## RhPd3 [I4/mmm, #139], (100) slab, 5.8 Å thick film
PBEsol results
work function: 5.19 eV

## Zr2Co2Sn [P4/mbm, #127], (100) slab, 14.2 Å thick film
r2SCAN results
work function: 3.45 eV

## FeCoSi [Pnma, #62], (010) slab, 7.4 Å thick film
PBEsol results
work function: 4.96 eV

## Ni2CuAl5 [R3m], (11-20) surface, 6.9 Å film
OFR2 results
work function: 4.26 eV

## Ir3Ni, (100) film, about 8 Å thick, with Pt for the outermost Ir
LDA results
remark: doubtful
work function: 5.46 eV

## CuP4 [P2_1/c, #14], (010) slab, 9.7 Å thick film
LDA results
work function: 5.19 eV

## BaPd2GaSb [P4/nmm, #129], (100) slab, 9.3 Å thick film
PBEsol results
work function: 3.59 eV

## Sn3Te [P4/mmm, #123], (110) slab, 6.1 Å thick film
r2SCAN results
work function: 4.56 eV

## Rh4PtGa5 [P4/mmm], (110) surface, 8.3 Å film
HISS results
work function: 4.81 eV

## Ti3Ir2NiInAl2 [Amm2, #38], (010) slab, 6.2 Å thick film
PBEsol results
work function: 4.36 eV

## Ba2Au2Sn [Immm, #71], (100) slab, 9.5 Å thick film
HSE06 results
work function: 2.75 eV

## Ti2TaNbO8 [Immm, #71], (010) slab, 9.9 Å thick film
HSE06 results
work function: 4.28 eV